the aqueous cleavage of the Si-O bond of Si(OH)F2-OSiH3 (a cluster model of SiO2) by F⁻, 2 further explicit waters, etchant at 1 mol/L, associative path | ωB97M-V/SMD//B3LYP-D4 (remark: this method missed its lab check) | electronic energy of the exit-channel complex relative to the separated-reactant asymptote: -89.8 kJ mol⁻¹
aqueous GeH2(OH)-SnH3 + HF reaction (Ge–Sn cleavage, GeSn cluster model), 3 additional explicit water molecules, 1 M etchant, associative mechanism | ωB97M-V/SMD//B3LYP-D4 (remark: this method missed its lab check) | electronic energy of the exit-channel complex relative to the separated-reactant asymptote: -30.5 kJ mol⁻¹
the aqueous cleavage of the Si-N bond of Si(OH)3-NHSiH3 (a cluster model of silicon nitride) by water (helped by acetic acid), 3 further explicit waters, etchant at 1 mol/L, associative path | ωB97M-V/SMD//B3LYP-D4 (remark: this method missed its lab check) | electronic energy of the exit-channel complex relative to the separated-reactant asymptote: -86.7 kJ mol⁻¹
the aqueous cleavage of the Si-N bond of Si(NHSiH3)2(OH)-NHSiH3 (a cluster model of silicon nitride) by HF with H3O⁺, 3 further explicit waters, etchant at 1 mol/L, its parts already together, associative path | ωB97M-V/SMD//B3LYP-D4 (remark: this method missed its lab check) | electronic energy of the exit-channel complex relative to the separated-reactant asymptote: -137.1 kJ mol⁻¹
water attack on the SiN_x model cluster Si(NH2)3-N(SiH3)2 in the aqueous phase with rupture of the Si–N bond, +3 explicit H2O, pure H2O, associative | ωB97M-V/SMD//B3LYP-D4 (remark: this method missed its lab check) | electronic energy of the exit-channel complex relative to the separated-reactant asymptote: -97.3 kJ mol⁻¹
OH⁻-induced splitting of the Si–N bond of the water-solvated silicon nitride cluster Si(NHSiH3)2(NH2)-NH2, 3 additional explicit water molecules, 1 M etchant, associative mechanism | ωB97M-V/SMD//B3LYP-D4 (remark: this method missed its lab check) | electronic energy of the exit-channel complex relative to the separated-reactant asymptote: -112.1 kJ mol⁻¹
NH2O⁻-induced splitting of Si(OSiH3)F2-OSiH3 (SiO2 model cluster) at its Si–O bond under aqueous conditions, 3 additional explicit water molecules, 1 M etchant, associative mechanism | ωB97M-V/SMD//B3LYP-D4 (remark: this method missed its lab check) | electronic energy of the exit-channel complex relative to the separated-reactant asymptote: -116.6 kJ mol⁻¹
the aqueous cleavage of the Si-O bond of Si(OSiH3)2F-OSiH3 (a cluster model of SiO2) by H2O2 (keeping its O-O bond), 3 further explicit waters, etchant at 1 mol/L, associative path | ωB97M-V/SMD//B3LYP-D4 (remark: this method missed its lab check) | electronic energy of the exit-channel complex relative to the separated-reactant asymptote: -3.6 kJ mol⁻¹
Si-H cleavage reaction between the HF2⁻ anion and the native oxide layer on Si in aqueous media (cluster model: Si(OSiH3)2(SiH3)-H), 3 additional explicit water molecules, 1 M etchant, associative mechanism | ωB97M-V/SMD//B3LYP-D4 (remark: this method missed its lab check) | electronic energy of the exit-channel complex relative to the separated-reactant asymptote: -144.1 kJ mol⁻¹
SiH(OSiH3)2–OSiH3 + H2O reaction in aqueous solution (Si–O cleavage, cluster model of hydrogen silsesquioxane), +3 explicit H2O, pure H2O, associative | ωB97M-V/SMD//B3LYP-D4 (remark: this method missed its lab check) | electronic energy of the exit-channel complex relative to the separated-reactant asymptote: -22.3 kJ mol⁻¹
the aqueous cleavage of the Ge-Si bond of GeH2(OH)-SiH3 (a cluster model of SiGe) by OH⁻, 3 further explicit waters, etchant at 1 mol/L, associative path | ωB97M-V/SMD//B3LYP-D4 (remark: this method missed its lab check) | electronic energy of the exit-channel complex relative to the separated-reactant asymptote: -58.5 kJ mol⁻¹
Si-Si oxidation in SiH2(OH)-Si(SiH3)2GeH3 (SiGe model cluster) by H2O2(aq), reactants plus 3 explicit H2O, etchant conc. 1 M, multistep oxidative route | ωB97M-V/SMD//B3LYP-D4 (remark: this method missed its lab check) | electronic energy of the exit-channel complex relative to the separated-reactant asymptote: -548.1 kJ mol⁻¹
aqueous Ge(OH)3-OGe(OH)3 + HBr reaction (Ge–O cleavage, GeO2 cluster model), with 3 extra water molecules treated explicitly, 1 mol L⁻¹ preassembled etchant, via an associative pathway | ωB97M-V/SMD//B3LYP-D4 (remark: this method missed its lab check) | electronic energy of the exit-channel complex relative to the separated-reactant asymptote: -56.0 kJ mol⁻¹
water attack on the SiN_x model cluster Si(NH2)2F-NHSiH3 in the aqueous phase with rupture of the Si–N bond, +4 explicit H2O, pure H2O, associative | ωB97M-V/SMD//B3LYP-D4 (remark: this method missed its lab check) | electronic energy of the exit-channel complex relative to the separated-reactant asymptote: -138.0 kJ mol⁻¹
aqueous cleavage of the B-O bond of B(OH)2-OSi(OH)3 (a cluster model of borosilicate glass) by water (helped by NH4⁺), 3 additional explicit water molecules, 1 M etchant, associative mechanism | ωB97M-V/SMD//B3LYP-D4 (remark: this method missed its lab check) | electronic energy of the exit-channel complex relative to the separated-reactant asymptote: -56.5 kJ mol⁻¹
Si-N bond-breaking reaction in wet etching of silicon nitride by aqueous HF plus H3O⁺ (cluster model Si(NHSiH3)3-NH2), with 3 extra water molecules treated explicitly, 1 mol L⁻¹ preassembled etchant, via an associative pathway | ωB97M-V/SMD//B3LYP-D4 (remark: this method missed its lab check) | electronic energy of the exit-channel complex relative to the separated-reactant asymptote: -177.9 kJ mol⁻¹